At the DFT-r2SCAN level, cubic Ti6Al2O [Fm-3m, cubic] shows a Re(ε) at 633 nm of 3.5 and an imaginary part of the dielectric constant at a wavelength of 633 nm of 16.
According to DFT-r2SCAN, orthorhombic La2Cu5Au5 [Pmmm, orthorhombic] has a ħω_p of 4.89 eV, a Fermi-surface rms average of v_F of 5.88 ×10⁵ m/s, a λ × ρ_0 of 13.2 ×10⁻¹⁶ Ω m², a smallest principal plasma frequency of 3.81 eV, a plasma frequency along the direction where it is highest of 6.27 eV and a resistivity × MFP along the best axis of 9.18 ×10⁻¹⁶ Ω m².
At the DFT-r2SCAN level, hexagonal Ta5Al3B [P6_3/mcm, hexagonal] shows a CIELAB lightness of 80, a CIELAB red-green coordinate a* of -4, a yellowness (b*) of 5 and a CIELAB chroma C* of 6.
At the r²SCAN shifted to the HSE06 gap level, orthorhombic Na2LaReN4 [Pmn2_1, orthorhombic] shows a threshold energy for direct absorption of 1 per micrometer of 3.62 eV, a computed absorption onset relative to the band gap of 0.06 eV, a threshold energy for direct absorption of 10 per micrometer of 3.74 eV, a 589 nm absorption coefficient due to k-conserving transitions of 0.00 per μm and a theoretical maximum power conversion efficiency of a 0.5 μm thick solar cell from direct absorption of 0.8 %.
At the DFT-r2SCAN level, cubic DyRh3C [Pm-3m, cubic] shows an Im ε_inter at ħω = 3 eV of 17 and an Im ε_inter at ħω = 5 eV of 12.
At the r²SCAN+rVV10 level, trigonal ordered Mg0.5Zn0.5Se [P3m1, trigonal] shows an energy offset between the first and second valence bands of 0.00 eV.
At the DFT-r2SCAN level, orthorhombic Ca3Pd2Sb3 [Cmcm, orthorhombic] shows a mean Bader charge on calcium atoms of 1.40 e, a mean Bader charge on palladium atoms of -0.88 e and a mean Bader charge on antimony atoms of -0.82 e.
According to DFT-r2SCAN, hexagonal Nb3C2P [P6_3/mmc, hexagonal] has a d_NN(Nb–C) of 2.23 angstrom and a d_NN(Nb–P) of 2.55 angstrom.
At the r²SCAN+rVV10 shifted to the HSE06 gap level, BaInAsO [Pmc21] shows a zero-frequency electronic refractive index of 2.49, an electronic dielectric constant of 6.20, an index of refraction at 589 nm of 2.86, a long-wavelength refractive-index anisotropy of 0.429, a birefringence value (Δn) at λ = 589 nm of 0.868 and a threshold energy for direct absorption of 1 per micrometer of 2.00 eV.
According to DFT-HSE06, monoclinic Cs2Pt(SeO3)2 [C2/m, monoclinic] has a computed energy gap of 3.40 eV.
According to DFT-r2SCAN, monoclinic Zr4NiCuP2 [Pm, monoclinic] has a volume per atom of 16.9 Å³ per atom.
According to DFT-r2SCAN, K3EuSi3O8(OH)2 [Pnma] has a saturation magnetic polarisation J_s of 0.26 T.
According to r²SCAN+rVV10, triclinic Ba(AsF6)2 [P1, triclinic] has a rate of change of the band gap with pressure of -13.0 meV/GPa, a computed change in band gap per unit volumetric strain of 0.25 eV, a computed change in the smallest direct energy gap per unit volumetric strain of -0.10 eV and an incompressibility K of 19.3 GPa.
At the r²SCAN+rVV10 level, monoclinic C13H13N3O4 [P2_1, monoclinic] shows an energy above hull (E_hull) of 274 meV atom⁻¹, a cohesive energy per atom of 4.95 eV per atom and a volumetric mass density of 1.54 g/cm^3.
According to DFT-r2SCAN, Cu6Au5Ga [Cmmm] has a ħω_p of 7.48 eV, a Fermi-surface rms average of v_F of 10.3 ×10⁵ m/s, a λ × ρ_0 of 9.29 ×10⁻¹⁶ Ω m², a smallest principal plasma frequency of 7.17 eV, a plasma frequency along the direction where it is highest of 7.75 eV and a resistivity × MFP along the best axis of 8.63 ×10⁻¹⁶ Ω m².
At the r²SCAN+rVV10 level, monoclinic C20H8S2 [P2_1/c, monoclinic] shows a computed smallest direct gap of 2.00 eV.